First-principles data

crystal & space group & system & functional & p-orbital spin population in the atom's PAW sphere [electrons] \\
\hline
monoclinic ZrO2 & P21/c & Co on Zr's site, charge 0, spin 5/2, about C1 symmetry, nucleus: O with 3 Zr at 2.13 to 2.30 Å and 1 Co at 2.15 Å, 2.15 Å from the atom with the most spin & HSE06 & 0.065 \\